First-principles data

PbSn intermetallic in R-3m was studied in r²SCAN, where its lowest optical phonon at the zone centre (negative if imaginary) equals 25.77 cm⁻¹.
Within MACE-MPA-0 (machine-learned potential), ordered Cd<sub>0.25</sub>Zn<sub>0.75</sub>Se<sub>0.25</sub>Te<sub>0.75</sub> in P3m1 (at a pressure of 1.5 GPa) is found to have a lowest optical phonon at the zone centre (negative if imaginary) of 27.06 cm⁻¹.